DFT results

compound, symmetry, theory, DOS within ~0.4 eV of EF [states/eV per atom]
CaTiSb2, R3m, DFT (PBEsol), 0.516